SiF₃/Ru(0001) by rev-vdW-DF2 → shortest Si-Ru distance (adsorbate Si, surface Ru) 2.36 Å, max. F-Si bond length (adsorbate) 1.65 Å